Calculated properties

GGA-PBE predicts that a sheet of germanium(II) selenide (uniaxial strain of -2% in the sheet plane, transverse to the shortest primitive vector) has a CBM depth below vacuum of 3.39 eV.
r²SCAN predicts that tetragonal barium metatitanate has a computed band gap E_g of 2.23 eV. Measurements on it find a band gap of 3.3 eV (n-type).
SevenNet-0 (machine-learned potential) gives Pt₃NiSi₄ (space group Cmc2₁) ((001) biaxial strain, ε = -1%) an E(ε) − E(0) of 1.260 meV per atom and a mean in-plane stress σ_∥ (positive = tensile) of -1.460 GPa.
GGA-PBE predicts that MgSn4SeTe4 (space group I4mm) has a density ρ of 5.854 g cm⁻³, an average distance from each atom to its closest neighbor of 3.034 Å, a unit-cell parameter a of 4.448 Å, a lattice parameter c of 31.21 Å and a mean distance between the magnesium site and the 6 closest atoms of 3.091 Å.
GGA-PBEsol gives NbRuRhCo (space group Pmmm) (+4.5% biaxial strain in the (001) plane) a density of states within about 0.2 eV of the Fermi energy of 1.016 states/eV per atom, a mean Fermi velocity ⟨v_F⟩ of 3.559 10⁵ m/s, an E(ε) − E(0) of 64.39 meV per atom and a mean in-plane stress σ_∥ (positive = tensile) of 16.17 GPa.
LDA predicts that HfWN₂ (space group P-6m2) has a volume of 10.6 Å³/atom.
GGA-PBE predicts that HgSnAsBi (space group R3m) (under 2 GPa pressure) has a (V − V_0)/V_0 of -4.761 %.
MACE-MPA-0 (machine-learned potential) predicts that Mg3Zn5Se8 (space group Pm) has a bulk modulus of 52 GPa.